Ba6Sb2PS (P21/c)
functional: r²SCAN+rVV10
spin contribution to the total magnetic moment with SOC: 0.97 μB per formula unit

monoclinic YScHg (P2_1/m)
functional: r2SCAN
spin contribution to the total magnetic moment with SOC: 0.14 μB per formula unit